DFT results

Formula, Symmetry, Case, Method, Remark, Result
Sc₂MnTeO₈, Cmmm, "neutral oxygen monovacancy (next to 1 Mn and 2 Sc), 24-atom cell", GW (G0W0@r2SCAN), -, computed widest gap near the Fermi level 2.385 eV; computed gap between filled and empty levels 2.385 eV
SnTe5, Cmcm, -, r2SCAN+rVV10, -, density 6.131 g/cm³; mean distance to the nearest neighbour 3.011 Å; lattice constant a 4.238 Å; lattice constant b 16.30 Å; lattice constant c 11.87 Å; mean distance from Sn to its 8 nearest neighbours 3.293 Å
4H-germanium, P6₃/mmc, "molybdenum substitutional (site 2 of 2), 1 in 32", HSE06 hybrid DFT, -, computed widest gap near the Fermi level 0.430 eV; computed gap between filled and empty levels 0.430 eV; net spin moment of the cell 2 μB; largest spin moment on one atom 1.770 μB
La₃Rh₄Ga₂, C2/m, "(010) facet, 8.4 Å film", HSE06 hybrid DFT, -, computed band gap 0.00 eV
SrMg9Y2, R-3m, "neutral Sr vacancy, 48-atom cell", r2SCAN meta-GGA, -, mean outward shift of the defect site's first shell of neighbours -0.023 Å; largest shift of a host atom 0.192 Å
TaW₃MoN₅, P3m1, "neutral tungsten antisite on the molybdenum site, 40-atom cell, from the pure elements", r2SCAN meta-GGA, "doubtful: the cells may differ in a second way, such as a distortion that only some of them made, so their differences needn't come from the stated change", formation energy 0.55 eV
Pt₉Zn₂Sn, P4/mmm, "copper on the platinum site (site 1 of 4), 1 in 18", r2SCAN meta-GGA, -, substitution energy 0.06 eV
TaMo, C2/m, -, r2SCAN meta-GGA, -, density of states within about 0.2 eV of the Fermi level 0.622 states/eV per atom
Ag₂In₂S₃O, Pm, -, SevenNet-l3i5 (machine-learned potential), -, formation energy -0.52 eV per atom
SrMgGe, Pnma, "(001) surface, 12.7 Å film", DFT (PBEsol), -, work function 2.41 eV
MgYScPd₃, I4/mmm, -, DFT (PBEsol), -, bulk modulus 106 GPa
Sc₃Pt₂In, P4/mmm, "(101) facet, 9.4 Å film", r2SCAN meta-GGA, -, computed band gap 0.00 eV
Rh₁₄CuAl, P4/mmm, "neutral rhodium monovacancy (site 2 of 5), 32-atom cell", r2SCAN meta-GGA, -, density of states within about 0.4 eV of the Fermi level 1.270 states/eV per atom
Ni2Cu4Al, R3m, -, DFT (PBEsol), doubtful, spin polarisation near the Fermi level -17.70 %
MnNiS₄, -, "phosphorus on the sulfur site (next to 1 Mn and 2 Ni) in a sheet, 1 in 24", HISS, doubtful, ionization potential 6.17 eV
ordered InSe₀.₇₅S₀.₂₅, P2/m, -, DFT-LDA, -, mean electron effective mass 0.09 electron masses